Computed values

Zn₄Se₃Te (Amm2), neutral Zn vacancy (VZn) (next to 2 Se and 2 Te), 32-atom cell, μi = μi(pure element) | DFT (r2SCAN) | formation energy 2.86 eV
Y₂Tl₂SSe₃ (P3m1), neutral Y vacancy (VY) (next to 6 Se), 32-atom cell, μi = μi(pure element) | SevenNet-0 (machine-learned potential) | formation energy 6.15 eV
lead cadmium tin sulfide Pb₂CdSn₂S₅ (C2/m), neutral Sn-on-Pb antisite defect (SnPb), 30-atom cell, μi = μi(pure element) | hybrid DFT (HSE06) (remark: doubtful: the cells may differ in a second way, such as a distortion that only some of them made, so their differences needn't come from the stated change) | formation energy 0.32 eV
strontium mercury germanide Sr₂HgGe (Fm3̄m), neutral Sr vacancy (VSr), 32-atom cell, μi = μi(pure element) | PET-MAD-S 1.6 (machine-learned potential) | formation energy 2.04 eV
In₂PSb (P3m1), neutral In-on-P antisite defect (InP) (site 2 of 3), 36-atom cell, μi = μi(pure element) | DFT-PBEsol | formation energy 1.73 eV
cesium thallium bromide CsTlBr₂ (R3̄m), neutral Cs-on-Tl antisite defect (CsTl), 28-atom cell, μi = μi(pure element) | MACE-MPA-0 (machine-learned potential) | formation energy -1.77 eV
Nb-W compound Nb₃W₅ (Im3̄m), neutral Nb vacancy (VNb), Nb-rich case, periodic cell with 32 atoms | hybrid DFT (HSE06) (remark: doubtful: it includes the strain energy of another functional's geometry) | formation energy 5.61 eV
Cd₅Se₄Te (I4̄), neutral Te self-interstitial (Teᵢ), 30-atom cell, μi = μi(pure element) | DFT (r2SCAN) | formation energy 1.98 eV
IrCoGa2 (Fm-3m), neutral H interstitial, 32-atom cell, from the pure elements | PET-OMat-S (machine-learned potential) | formation energy 0.99 eV
Nb-Rh compound Nb₇Rh (R3̄m), neutral Nb vacancy (VNb) (site 1 of 3), Rh-rich case, periodic cell with 32 atoms | DFT-PBEsol | formation energy 3.24 eV
scandium indium gallium nitride Sc₂In₃Ga₃N₈ (Cm), neutral Sc vacancy (VSc) (site 2 of 2), 32-atom cell, μi = μi(pure element) | DFT (r2SCAN) (remark: doubtful: the cell, or its vacuum, may be too small for this result) | formation energy 9.53 eV
Hf2Zr5C3N4 (Cm), neutral C-on-N antisite (site 3 of 4), 42-atom cell, from the pure elements | DFT (r2SCAN) | formation energy 1.40 eV
Mo-Pt-Ag compound Mo₄Pt₃Ag (Cmm2), neutral N at an interstitial site (Nᵢ), 32-atom cell, μi = μi(pure element) | r²SCAN+SOC (remark: doubtful: it includes the strain energy of another functional's geometry) | formation energy 0.14 eV
yttrium palladium silicide Y₂Pd₅Si₂ (P4/mmm), neutral Si vacancy (VSi), 36-atom cell, μi = μi(pure element) | MACE-MPA-0 (machine-learned potential) | formation energy 2.03 eV
Pd6InSb (P-6m2), neutral N interstitial, 24-atom cell, from the pure elements | OFR2 (remark: doubtful: it includes the strain energy of another functional's geometry) | formation energy 2.16 eV
In₅AlAs₄Sb₂ (P1), neutral As-on-In antisite defect (AsIn) (site 1 of 5), 24-atom cell, μi = μi(pure element) | PET-MAD-S 1.6 (machine-learned potential) | formation energy 1.81 eV
Hf5Ga3 (P63/mcm), neutral Hf vacancy (8-fold site), 32-atom cell, Ga-rich | DFT (r2SCAN) | formation energy 1.87 eV
manganese platinum phosphide MnPt₅P (P4/mmm), neutral Mn vacancy (VMn), 28-atom cell, μi = μi(pure element) | vdW-DF2 (remark: doubtful: it includes the strain energy of another functional's geometry) | formation energy 0.80 eV
lithium silver aluminum sulfide LiAgAl₂S₄ (I4̄2m), neutral Al-on-Ag antisite defect (AlAg), 40-atom cell, μi = μi(pure element) | hybrid DFT (HSE06) | formation energy 2.19 eV
Hf3NbC4 (Cmmm), neutral C interstitial, 32-atom cell, from the pure elements | DFT-PBEsol | formation energy 4.13 eV
Ni-Au-In compound Ni₃AuIn₂ (P6̄m2), neutral Au-on-In antisite defect (AuIn) (9-fold site), 36-atom cell, μi = μi(pure element) | r²SCAN+rVV10 | formation energy 1.32 eV
TaMoS₂Se₂ (Pmc2₁), neutral S vacancy (VS) (next to 1 Mo and 2 Ta), 24-atom cell, μi = μi(pure element) | PET-MAD-S 1.6 (machine-learned potential) (remark: doubtful: it includes the strain energy of another functional's geometry) | formation energy 3.54 eV
Ta₄Nb₄AsP₇ (Cm), neutral Ta-on-Nb antisite defect (TaNb) (site 3 of 4), 32-atom cell, μi = μi(pure element) | DFT (LDA) (remark: doubtful: it includes the strain energy of another functional's geometry) | formation energy 0.18 eV
Pt₂S₃ (platinum sesquisulfide) (R3̄m), neutral Pt vacancy (VPt) (3-fold site), Pt-rich case, periodic cell with 40 atoms | r²SCAN+rVV10 | formation energy 2.59 eV
Ge₂C (I4₁/amd), neutral O at an interstitial site (Oᵢ), C-rich case, periodic cell with 30 atoms | DFT-PBEsol | formation energy -1.87 eV
SrAu2ZnGa (I-4m2), neutral Sr interstitial, 25-atom cell, from the pure elements | TM (remark: doubtful: it includes the strain energy of another functional's geometry) | formation energy 1.43 eV
Zr10AlSnSb4 (C2), neutral Sb interstitial, 32-atom cell, from the pure elements | MS1 (remark: doubtful: it includes the strain energy of another functional's geometry) | formation energy 2.91 eV
TiNb2WAl12 (Cmm2), neutral Al vacancy (next to 8 Al, 3 Nb and 1 W), 48-atom cell, from the pure elements | r²SCAN-L (remark: doubtful: it includes the strain energy of another functional's geometry) | formation energy 1.72 eV
ScGa3Al3N7 (Cm), neutral N vacancy (site 5 of 7), 42-atom cell, from the pure elements | r²SCAN+rVV10 (remark: doubtful: it includes the strain energy of another functional's geometry) | formation energy 4.38 eV
HfZrSbAs (P3̄m1), neutral Hf-on-Sb antisite defect (HfSb), 32-atom cell, μi = μi(pure element) | SOGGA11 (remark: doubtful: it includes the strain energy of another functional's geometry) | formation energy 4.81 eV
Sc-Rh-Zn compound ScRhZn₄ (F4̄3m), neutral Rh vacancy (VRh), 24-atom cell, μi = μi(pure element) | DFT (r2SCAN) (remark: doubtful) | formation energy 3.63 eV
zirconium sulfide Zr₂S₃ (P3̄1c), neutral S vacancy (VS), Zr-rich case, periodic cell with 40 atoms | DFT (r2SCAN) | formation energy 1.36 eV